According to PET-OMAD-S (machine-learned potential), Rh4Bi4Se3S (R3) (+1.6% uniaxial strain along [11-20], other dimensions held) (remark: without LO-TO splitting) has a highest phonon wavenumber at q = 0 (without LO–TO splitting) of 282 cm⁻¹.